Simulation summary

ordered Bi2Se0.5S0.5 (P-3m1, No. 164), I(Se) center, site fraction 1/6 / optB88-vdW / density of states within about 0.4 eV of the Fermi energy: 0.455 states/eV per atom
tau-MnAl (P4/mmm, No. 123), Sc(Al) center, site fraction 1/16 / DFT (PBEsol) / density of states within about 0.4 eV of the Fermi energy: 0.630 states/eV per atom / degree of spin polarisation around EF: -42.50 % / net spin magnetic moment per cell: 35.55 Bohr magnetons / maximum local spin moment: 2.317 Bohr magnetons
Al4 Ca2 Ga3 Zn1 (P-4m2, No. 115), neutral Al(Ga) center (4-fold site), supercell size: 30 atoms / DFT (PBEsol) / density of states within about 0.4 eV of the Fermi energy: 0.270 states/eV per atom
Hf3 Si2 (P4/mbm, No. 127), Cd(Hf) center (6-fold site), site fraction 1/18 / MVS / density of states within about 0.4 eV of the Fermi energy: 0.468 states/eV per atom
Ga1 La2 Rh3 Si4 (P-4m2, No. 115), neutral V(Si) center (site 2 of 3), supercell size: 30 atoms / r2SCAN+SOC / density of states within about 0.4 eV of the Fermi energy: 0.532 states/eV per atom
In2 Se1 (P6_3/mmc, No. 194) / optB88-vdW / density of states within about 0.4 eV of the Fermi energy: 0.278 states/eV per atom
ordered Zr0.5Ti0.5Sb (P2_1, No. 4), neutral V(Zr) center, supercell size: 32 atoms / r2SCAN meta-GGA / density of states within about 0.4 eV of the Fermi energy: 0.589 states/eV per atom
V1 W1 (Fd-3m, No. 227) / HSE06 hybrid DFT / density of states within about 0.4 eV of the Fermi energy: 0.801 states/eV per atom
ordered Hf0.75Ti0.25N (Cmmm, No. 65), neutral V(N) center (next to 5 Hf and 1 Ti), supercell size: 32 atoms / r2SCAN meta-GGA / density of states within about 0.4 eV of the Fermi energy: 0.360 states/eV per atom
Ga3 O2 Sc9 (P-3m1, No. 164), Al(Ga) center (site 2 of 2), site fraction 1/6 / HSE03 / density of states within about 0.4 eV of the Fermi energy: 0.761 states/eV per atom
Ga3 Hf3 Zn1 (C2/m, No. 12) / HISS / density of states within about 0.4 eV of the Fermi energy: 0.345 states/eV per atom
Sn7C (P-43m) / HISS / density of states within about 0.4 eV of the Fermi energy: 0.210 states/eV per atom
Al7 Cr1 (Fm-3m, No. 225) / revTPSS / density of states within about 0.4 eV of the Fermi energy: 0.478 states/eV per atom / degree of spin polarisation around EF: 0.20 % / maximum local spin moment: 2.948 Bohr magnetons
Au2 Cu13 (P-1, No. 2), Hg(Au) center, site fraction 1/4 / r2SCAN meta-GGA / density of states within about 0.4 eV of the Fermi energy: 0.285 states/eV per atom
Ta10W (C2/m) / BEEF-vdW / density of states within about 0.4 eV of the Fermi energy: 1.238 states/eV per atom
Ga3 Mg1 Pt4 Sr2 (P-4m2, No. 115) / WC / density of states within about 0.4 eV of the Fermi energy: 0.455 states/eV per atom
Ir1 Nb1 (Pmma, No. 51), (001) facet, 9.6 Å thick film / r2SCAN meta-GGA (remark: doubtful) / density of states within about 0.4 eV of the Fermi energy: 0.859 states/eV per atom
fcc Ir (Fm-3m) / r2SCAN+SOC / density of states within about 0.4 eV of the Fermi energy: 0.910 states/eV per atom
Hf1 N4 Nb2 Zr1 (P-1, No. 2) / HSE06 hybrid DFT / density of states within about 0.4 eV of the Fermi energy: 0.197 states/eV per atom
Ca1 Ir1 La1 (Pnma, No. 62), neutral V(La) center, supercell size: 24 atoms / HSE06 hybrid DFT / density of states within about 0.4 eV of the Fermi energy: 0.465 states/eV per atom
Ga4 Pt1 Ru2 (I4/mmm, No. 139) / TM / density of states within about 0.4 eV of the Fermi energy: 0.402 states/eV per atom
Mg6Sn5Bi (C2/m) / MS-PBEl / density of states within about 0.4 eV of the Fermi energy: 0.402 states/eV per atom
Au1 Cu1 O2 (P6_3/mmc, No. 194), N(O) center, site fraction 1/16 / DFT (PBEsol) / density of states within about 0.4 eV of the Fermi energy: 0.689 states/eV per atom / degree of spin polarisation around EF: 2.78 % / net spin magnetic moment per cell: 5.539 Bohr magnetons / maximum local spin moment: 0.607 Bohr magnetons
Co2VSi2 (I4/mmm) / HISS (remark: doubtful: the cells may be in different spin or electronic states, so their differences needn't come from the stated change) / density of states within about 0.4 eV of the Fermi energy: 0.297 states/eV per atom